Calculated properties

optB88-vdW//rev-vdW-DF2 run on MoOCl2 adsorbed on Mo(321) (remark: the same calculation in rev-vdW-DF2 missed its lab check on binding energies; some starts fell apart, so it may be short-lived) finished: harmonic free energy of adsorption at 10 Pa and 200 °C = -4.67 eV, harmonic free energy of adsorption at 10 Pa and 300 °C = -4.37 eV, harmonic free energy of adsorption at 10 Pa and 400 °C = -4.07 eV
r2SCAN+rVV10//rev-vdW-DF2 run on F* on Ir(211) (remark: the same calculation in rev-vdW-DF2 missed its lab check on binding energies) finished: harmonic free energy of adsorption at 10 Pa and 200 °C = -3.19 eV, harmonic free energy of adsorption at 10 Pa and 300 °C = -2.98 eV, harmonic free energy of adsorption at 10 Pa and 400 °C = -2.78 eV
rev-vdW-DF2 run on Rh(111) with adsorbed NO (remark: this method missed its lab check on binding energies) finished: harmonic free energy of adsorption at 10 Pa and 200 °C = -1.44 eV, harmonic free energy of adsorption at 10 Pa and 300 °C = -1.18 eV, harmonic free energy of adsorption at 10 Pa and 400 °C = -0.94 eV
rev-vdW-DF2 run on Ru(10-11) with adsorbed CH3C(CH2)CH3 (remark: this method missed its lab check on binding energies) finished: harmonic free energy of adsorption at 10 Pa and 200 °C = -0.34 eV, harmonic free energy of adsorption at 10 Pa and 300 °C = -0.07 eV, harmonic free energy of adsorption at 10 Pa and 400 °C = 0.20 eV